First-principles data

Within DFT (PBEsol), tetragonal Bi2NiSc (P4/nmm, no. 129) (under an applied pressure of 1.5 GPa) is found to have a volume of 21 Å3/atom. Within PET-OMat-S (machine-learned potential), orthorhombic Al3NiCo (Imm2, no. 44) is found to have a volume of 13 Å3/atom. tetragonal AlMnV2 (P42/mmc, no. 131) was studied in DFT (PBEsol), where its volume equals 13 Å3/atom. monoclinic Al5Te6 (C2/m, no. 12) was studied in r²SCAN-L, where its volume equals 26 Å3/atom.